First-principles data

Q: What does DFT-r2SCAN give for tetragonal RuSc4Zn [#123]?
A: The D_calc is 4.72 g cm⁻³.

Task: estimate the DFT-r2SCAN result for monoclinic Ba2Sn4Y3 [#14].
Answer: ΔEf -0.86 eV atom⁻¹

Task: estimate the DFT-r2SCAN result for CaNiSn [C2/m].
Answer: density of states at the Fermi energy 0.55 per eV per atom

Task: estimate the DFT-r2SCAN result for hexagonal AuCuO2 [#194].
Answer: Cu-3d N(EF) per eV per Cu atom 0.31, Au-5d N(EF) per eV per Au atom 0.37 and O-2p N(EF) per eV per O atom 0.17